| formula | space group | case | theory | remark | result |
|---|---|---|---|---|---|
| Hf0.5Zr0.5O2 in the monoclinic P21/c structure with 1.56% O-site vacancies, uncompensated | - | in-plane lattice fixed to the polar phase's (001) plane at -2% biaxial strain, most stable orientation of this phase, one Hf16Zr16O63 special quasirandom structure | r2SCAN | not checked against measurements | mean static dielectric constant at fixed strain 18.0; clamped out-of-plane static dielectric constant with the long axis normal to the film and the 2-fold axis in-plane 15.3; mean high-frequency relative permittivity 4.90; smallest principal component of the clamped static dielectric tensor 14.9; intermediate principal component of the static permittivity tensor (clamped) 19.0; maximum principal value of the clamped static dielectric tensor (constant strain) 20.0 |
| beta-trisilicon tetranitride | P63/m | (C_Si + Vac_Si) complex, charge 0, spin 1, about C1 symmetry, nucleus: Si with 4 N at 1.70 to 1.80 Å, 1.7 Å from the atom with the most spin | PBEsol on HSE06 geometries | the ground state is unsure | Voronoi spin population of the atom 0.004 electrons |
| an O vacancy with added S near the interface of amorphous Al2O3 on amorphous InGaZn4O7 | - | 0.2 Å into the amorphous Al2O3 from interface 1 | HSE06 | one site in one model; includes a wider rearrangement of the stack; this method missed its lab check | +4/+2 trap level above the valence band edge of amorphous InGaZn4O7 1.14 eV |
| amorphous In-Ga-Zn oxide (In:Ga:Zn = 1:3:6) | - | Zn atom (bonded to 4 O; 2.63 Å from the defect) at interstitial H (charge -1; as a hydroxyl; nearest metals Zn at 2.5 Å, Ga at 2.5 Å, In at 2.6 Å, Zn at 2.6 Å and Zn at 2.9 Å) | LAK on r2SCAN geometries | such values missed their lab check; a learned potential made the glass; metals trap two of the electrons, and in HSE06 such forms are almost never as stable as charge +1; includes a lasting rearrangement of the glass | ⁶⁷Zn quadrupole coupling constant (C_Q) 20.5 MHz |
| an adlayer of PF3 on Si-terminated NiSi2(111) | - | 1.15 nm² cell | rev-vdW-DF2 | at best metastable in rev-vdW-DF2 | surface work function at 0.9 adsorbates/nm² 4.49 eV; mean Bader charge per adsorbate at 0.9 per nm² -0.12 e |
| amorphous InGaZnO4 with 6.9 OH groups/nm² | - | C atom (bonded to H, 2 C and Hf; one of 5 alike) of intact adsorbed HfCp(NMe2)3, surface coverage 0.86 nm⁻² | r2SCAN ΔSCF on r2SCAN+rVV10 geometries | its lab check passed, but had no case like this; one small patch, and a learned potential made the glass; the surface is metastable, as it has a lower form | C 1s core ionization energy (relative to the vacuum level of the surface with no adsorbate, calibrated using one experimental peak) 289.53 eV |
| F at the Mo(110)/TiN(111) coincidence interface with N-terminated TiN | - | ground-state interstitial site, one solute per 0.98 nm² of interface, 14:13 surface-cell match, rotation angle 0.8°, TiN under 0.2% and -2.7% in-plane strain | r2SCAN | not checked against measurements; an idealized interface, with no sites tried inside the TiN | energy of the segregated solute minus that of the solute on a substitutional site in bulk Mo -1.87 eV |
| amorphous phase of In-Ga-Zn-O with 1:3:2 cation stoichiometry | - | Ga atom (bonded to 5 O at 1.84 to 2.09 Å), no defects, quench #7 | LAK on r2SCAN geometries | such values missed their lab check; a learned potential made the glass; the sign means little, as η is near 1 | C_Q(⁷¹Ga) 16.7 MHz |
| isolated neutral Co–Hg atom pair | - | lowest-lying state found, unrestricted orbitals | scalar-relativistic Hartree-Fock | unlike r2SCAN's | 2M_S at R = 1.6 Å 5; 2M_S at R = 1.8 Å 5 |
| copper (Cu) | Fm-3m | point defect O_i, P_H2O = P_H2 = 1 bar, solid solution only, compounds not considered | r2SCAN+rVV10 on rescaled r2SCAN geometries | the same calculation in r2SCAN missed its lab check on heats of solution | log10 of the oxygen solubility (atoms per host atom) at 100 °C -33.8; log10 of the oxygen solubility (atoms per host atom) at 400 °C -19.6; log10 of the oxygen solubility (atoms per host atom) at 800 °C -12.9 |
| reaction 2 MoO2Cl2(g) → Mo(s) + MoCl4(g) + 2 O2(g) | - | - | CCSD(T) with measured sublimation enthalpies | - | enthalpy of reaction at 298 K 9.43 eV |
| the aqueous reaction H2SO4 + Mo(O)2(OH)(OMo(O)2(OH)) → S(O)2(OH)(OMo(O)2(OH)) + Mo(O)2(OH)2 | - | undissociated molecules at 1 mol/L in pure water, no explicit solvent | ωB97M-V/C-PCM//B3LYP-D4 | checked against only a few measurements | change in Gibbs energy on reaction at 25 °C 20.1 kJ/mol |
| TiN | Fm-3m | (335) surface, unreconstructed, vicinal to N-ended (111), lowest-energy edge termination in PBEsol at midway chemical potentials, whose least coordinated atom is N with 3 neighbours, with 0.33 fewer N atoms per period than the crystal and its terraces would have | LDA on rescaled PBEsol geometries | not checked against measurements | γ_surf (chemical potentials midway between the pure elements' limits) 3.56 J m-2 |
| ZB gallium monoarsenide | - | point defect Mn_Ga, lowest formation energy configuration for each q | r2SCAN | - | trace of the relaxation volume tensor for q = -1, EF at the VBM 3.4 Å^3; relaxation volume for q = -1, EF at the CBM -14.3 Å^3; dΔE_f/dε for (001) in-plane biaxial strain (positive in tension), q = -1, εF = 0 at the VBM -18 meV/%; dE^f/dε under [110] uniaxial tension, charge state -1, EF = EV -9 meV/% |
| zinc-blende BP | F-43m | Ru on B's site | HSE06 | less sure for a partly filled d or f shell | E(0/+1) - E_VBM 1.16 eV; E_CBM - E(0/+1) 0.80 eV; E(-1/0) - E_VBM 1.64 eV; E_CBM - E(-1/0) 0.32 eV |
| gas-phase reaction AsH2Et → AsH3 + C2H4 | - | - | ωB97M-V//PBE0-D3(BJ) | not checked against measurements | Δ‡H at 298 K (one step) 275.9 kJ/mol; single-step Gibbs free energy barrier at 298 K and 1 bar 275 kJ/mol; single-step Gibbs free energy barrier at 500 K and 1 bar 274 kJ/mol; single-step Gibbs free energy barrier at 700 K and 1 bar 273 kJ/mol |
| H3PO4-mediated Mo–O bond scission in the MoO3 model cluster MoO2(OH)-OMoO2OH in water | - | extra explicit waters: 3, etchant: 1 M, path: new group binds to the metal first | LC-ωPBE-D3(BJ)/SMD//B3LYP-D4 | this method missed its lab check; the change with temperature is unreliable; the metal has fewer neighbors than in many solids, so may react far more easily than its film; the metal may hold too few waters; ωB97M-V's barriers on metals are below measured ones; forms with a further bridge, which can be much lower, were left out | log10 of the pseudo-first-order Eyring rate constant per bond in s⁻¹ at 80 °C and 1 mol/L etchant 7.9; log10 of the pseudo-first-order Eyring rate constant per bond in s⁻¹ at 160 °C and 1 mol/L etchant 6.7 |
| a-C:H (36 at.% H, C96H54) | - | reaction C=C + H2O → C(OH)-CH of one molecule with one C=C bond, at one 1.34 Å bond picked as typical, with the attacked C bonded to 1 H and 2 C, and the double bond's other C to 3 C at angles of 117° and 126° to the bond | PBE0-D3(BJ) on r2SCAN+rVV10 geometries | barely checked against measurements; the glass is a bond-switching model; probably about 0.2 eV too low, to judge by coupled cluster on molecules | energy of the transition state with respect to the separated reactants (free molecule and glass) 2.84 eV; activation energy Ea from the lowest-energy pre-reaction state at the bond 2.53 eV |
| perovskite (SrTiO3)_8 cell with 1 O missing and Sr occupying 1 of the Ti positions | - | lowest-energy configuration found, zero stress, space group P1, pseudocubic axes a ≤ b ≤ c, single-domain response at 0 K and constant strain | PBEsol | the same calculation in r2SCAN+rVV10 missed its lab check; the field probably drives it into or near another form; the cell is polar, so this may be a frozen ferroelectric's response; omits the quantum motion that keeps real SrTiO3 non-polar | dielectric constant along b between fields of ±1 MV/cm 98.9; polarisation response to a 1 MV/cm field along b, in the less polarisable sense 3.90 μC/cm²; energy-storage density W at E = 1 MV/cm (E ∥ b, stiffer polarity) 1.86 J/cm³; P_ind along b at 1 MV/cm (softer field polarity) 13.44 μC/cm²; stored energy density at 1 MV/cm along the b axis for the softer field polarity 10.07 J/cm³ |
| Cu2O(100) with 5.6×10¹⁴ cm⁻² bridging OH (copper native oxide model) | - | reaction O-H* + HfCp2Me2 → O-Hf(C5H5)2Me* + CH4 (HfCp2Me2 = bis(cyclopentadienyl)dimethylhafnium), A = 1.43 nm² per cell | optB88-vdW//r2SCAN+rVV10 | not checked against measurements | reaction energy from the separated reactants to the adsorbed products -2.69 eV; reaction energy from the separated reactants to the separated products -2.44 eV; energy required to desorb the gaseous product 0.25 eV |
| H-terminated Si(111) (one H per surface Si atom) | - | etch step (*Si)3Si• + Cl2(g) → (*Si)3SiCl + Cl(g) (the dangling bond taking Cl from Cl2), simulation cell of 1.15 nm² | HSE06-D3(BJ)//r2SCAN+rVV10 | not checked against measurements; other bonds change too; without the halogen atom's spin-orbit coupling | reaction energy from separated reactants to separated products -1.67 eV; reaction energy from separated reactants to adsorbed products -3.22 eV |
| anion dissociation (CFClI⁻ → CFI + Cl⁻, gas phase) | - | - | ωB97M-V//ωB97X-D3(BJ) | not checked against measurements | ΔE_diss(0 K) 1.44 eV |
| O⁻ + SbBr⁺ ion-pair channel of gas-phase SbOBr under electron impact | - | - | ωB97M-V//ωB97X-D3(BJ) | not checked against measurements | thermodynamic threshold energy at 0 K 11.03 eV |
| process IrClBr2(g) + e⁻ → IrBr2(g) + Cl⁺(g) + 2e⁻ | - | - | PBE0-D3(BJ)//ωB97X-D3(BJ) | not checked against measurements | thermodynamic threshold energy at 0 K 15.61 eV |
| amorphous Al2O3 network | - | reaction Al-O + H2O → Al-OH + H-O of one molecule with one Al-O bond, for one representative 1.95 Å Al–O bond, attacked Al coordinated by 5 O, leaving O by 3 Al, at 98° and 121° to the breaking bond | r2SCAN+rVV10 | barely checked against measurements; a learned potential made the glass; other bonds change too; probably about 0.2 eV too low, to judge by coupled cluster on molecules; the search is unsure in glasses with a metal; includes the molecule's move from another atom, where it may react more easily | activation energy Ea from the lowest-energy pre-reaction state at the bond 2.27 eV |
| isolated neutral Fe–Bi atom pair | - | lowest electronic state found, head-on collision, vs. center-of-mass energy | scalar-relativistic CCSD(T) | not checked against measurements; lacks spin-orbit coupling, which matters here | minimum approach distance at an energy of 1 eV 2.038 Å; minimum approach distance at an energy of 3 eV 1.905 Å; minimum approach distance at an energy of 10 eV 1.687 Å; minimum approach distance at an energy of 100 eV 1.160 Å; minimum approach distance at an energy of 300 eV 0.905 Å |
| gas-phase reaction GeMe4 + H2S → GeMe3(SH) + CH4 | - | - | ωB97M-V//PBE0-D3(BJ) | not checked against measurements; the barrier from the reactants' complex may be much higher | one-step barrier height in enthalpy at 298 K with respect to the free reactants 204.3 kJ/mol; activation Gibbs energy ΔG‡ at 298 K and 1 bar for a single step, with separated reactants as the zero of energy 244 kJ/mol; activation Gibbs energy ΔG‡ at 500 K and 1 bar for a single step, with separated reactants as the zero of energy 271 kJ/mol; activation Gibbs energy ΔG‡ at 700 K and 1 bar for a single step, with separated reactants as the zero of energy 297 kJ/mol |
| F2/InP(110), clean surface | - | coverage 0.68 per nm², reacted: split into F (on P) and F (on In), 1 F-F bond opened | ωB97M-V//r2SCAN+rVV10 | the same calculation in r2SCAN+rVV10 missed its lab check | energy change on reactive adsorption of the gas-phase molecule (negative if exothermic) -6.27 eV |
| cubic zinc monoselenide | - | point defect Mg_Zn, N_defect = 1E+20 cm-3, zero defect charge | HSE06 (partly with r2SCAN force constants) + T-matrix and Boltzmann transport | the same calculation in r2SCAN missed its lab check | mean defect scattering rate of 0.5 THz phonons 0.013 ns⁻¹; mean defect scattering rate of 1 THz phonons 0.23 ns⁻¹; mean defect scattering rate of 1.5 THz phonons 2.1 ns⁻¹; mean defect scattering rate of 2 THz phonons 8.5 ns⁻¹; mean defect scattering rate of 3 THz phonons 23 ns⁻¹ |
| amorphous In-Zn-O with In:Zn = 1:3 | - | Zn atom (bonded to 3 O and 1 H; to 5 O without the defect; 1.74 Å from the defect) at an O vacancy holding one H (charge -1; as H on metal; the missing O was bonded to 1 In and 3 Zn; nearest metals Zn at 1.5 Å, Zn at 2.0 Å, Zn at 2.1 Å, In at 2.1 Å and In at 3.5 Å) | LAK on r2SCAN geometries | such values missed their lab check; a learned potential made the glass; it may ionize in a larger cell; metals trap two of the electrons, and in HSE06 such forms are almost never as stable as charge +1 | ⁶⁷Zn quadrupole coupling constant (C_Q) -15.7 MHz |
| amorphous SiO2 with 4.1 OH per nm² | - | Cl atom (in AlCl; bonded to Al) of the adsorbed product of the step O-H* + O-AlMeCl* → (O)2AlCl* + CH4 (earlier: AlMe2Cl monomer binds at O-H and loses Me as CH4), coverage 0.69 per nm² | PBEsol ΔSCF on r2SCAN+rVV10 geometries | not checked against measurements; one small patch, and a learned potential made the glass; the surface is metastable, as it has a lower form; the product may have lower forms | core-level Cl 2p3/2 binding-energy shift (relative to Cl bonded to Al in gaseous AlMe2Cl) -0.43 eV |
| an isolated pair of neutral Cs and W atoms | - | lowest electronic state found, relative to the separate atoms | scalar-relativistic LDA | not checked against measurements; lacks spin-orbit coupling, which matters here | potential energy of interaction with the atoms 2 Å apart 3.861 eV; potential energy of interaction with the atoms 2.2 Å apart 0.892 eV; potential energy of interaction with the atoms 2.4 Å apart -0.507 eV; potential energy of interaction with the atoms 2.6 Å apart -1.205 eV; potential energy of interaction with the atoms 2.8 Å apart -1.585 eV |